First-principles data

[DFT-r2SCAN] Au2Pd7Ta3 in I4/mmm, Ti_{Ta} (next to 12 Pd), 1 out of 6: DOS within ~0.4 eV of EF = 0.449 states/eV per atom
[DFT (LDA)] CoCaSi (100) in P4/nmm, slab thickness = 13.5 Å: DOS within ~0.2 eV of EF = 0.769 states/eV per atom
[DFT-r2SCAN] MgCd4S2Te3 in R3m, (11-20) surface, 8.8 Å film: surface energy per unit area = 0.27 J m-2
[LC-ωPBE] B-vanadia, Ir_{V}, 1 out of 8: calculated widest gap in the density of states around EF = 7.189 eV, calculated energy gap between occupied and unoccupied states = 7.189 eV, net spin magnetisation per cell = 2 μB, largest single-site spin moment (m_max) = 0.888 μB; vs lab value: undoped V2O5 (Pmmn): band gap 2.24 eV (single crystal, semiconducting state)
[DFT-PBEsol] SnGeSi6 in Amm2, C substituting for Ge, 1 in 4: substitutional energy = 1.79 eV
[PBEsol+SOC] FeMgF4 in C2/c: largest single-site spin moment (m_max) = 3.653 μB, magnitude of the largest atomic orbital magnetic moment = 0.109 μB
[mBEEF] Rb2TeCl6 (rubidium hexachlorotellurate) in I4/m, (101) face, slab thickness = 17.7 Å: E_vac − E_CBM = 3.57 eV
[PET-OMat-S (machine-learned potential)] Ag5Pd (100) in Cmmm, slab thickness = 6.1 Å: surface energy per unit area = 0.91 J m-2
[rev-vdW-DF2] HfW2O8 (hafnium tungstate) in C2/m: lattice parameter along the a axis = 10.24 Å, unit-cell parameter b = 5.908 Å, cell length c = 5.894 Å, density = 6.281 g/cm^3, mean nearest-neighbour (NN) spacing = 1.810 Å, average distance from Hf to its 6 nearest neighbors = 2.061 Å
[DD-RSH-CAM] Ga4CaSrO8 in Imm2, neutral F_{i}, 28 atoms/cell: calculated energy gap between occupied and unoccupied states = 5.356 eV, net spin magnetisation per cell = 1 μB, largest single-site spin moment (m_max) = 0.883 μB
[DFT-HSE06] UPtGa in P-62m: E_form = -1.11 eV per atom
[DFT-r2SCAN] delafossite copper gallium oxide in R-3m: lattice parameter along the a axis = 2.974 Å, cell length c = 17.20 Å; vs lab value: a = 2.98, c = 17.1 Å (delafossite)
[DFT-HSE06] ZnAu2Ni in P4/mmm, neutral N_{i}, 32-atom host supercell, chemical potentials taken from the elemental phases (remark: doubtful: it includes the strain energy of another functional's geometry): ΔEf = 2.54 eV
[DFT-r2SCAN] InHf2N in R3m, neutral V_{Hf} (site 2 of 2), 28 atoms/cell: mean radial displacement of the defect's first coordination shell (positive outward) = 0.091 Å, largest displacement of a host atom = 0.100 Å
[optB88-vdW] Sr3Au2Sn4 in C2/m: E_form = -0.63 eV per atom
[DFT (LDA)] ZnSiAsP in I212121: calculated electronic band gap = 1.01 eV
[PET-OMat-S+D3(BJ) (machine-learned potential)] Ag2ZnBr4 in P-42m: elastic stiffness coefficient c44 = 7.16 GPa, highest zone-center phonon frequency of the computed cell = 206.8 cm⁻¹, ν (Hill average) = 0.399, longitudinal acoustic velocity (polycrystalline average) = 2.201 km s⁻¹, polycrystalline transverse sound velocity = 0.903 km s⁻¹, θD from elastic constants = 98.88 K
[DFT (LDA)] Cs2LiCoC6N6 in Fm-3m, neutral C interstitial, 32-atom cell: net spin magnetisation per cell = 2 μB, largest single-site spin moment (m_max) = 1.585 μB
[DFT-PBEsol] PdMoTiHf (110) in P4mm, slab thickness = 6.8 Å: DOS within ~0.2 eV of EF = 1.124 states/eV per atom
[SCAN] In4Mo2Sc in I4/mmm (remark: doubtful: it includes the strain energy of another functional's geometry): E_form = -0.05 eV per atom
[vdW-DF] MgLa2Rh4Si3 in P-4m2, neutral La interstitial, 30-atom cell: DOS within ~0.4 eV of EF = 0.538 states/eV per atom
[DFT-PBEsol] Zn2Mo3N (001) in P4_132, slab thickness = 5.0 Å: surface energy per unit area = 2.67 J m-2
[DFT-r2SCAN] Cr4La2Si3GeC2 in I4mm: magnetic moment per atom = 0.43 μB/atom
[DFT-PBEsol] SrBi2ZrO6 in R3: atomic volume = 15.5 Å3/atom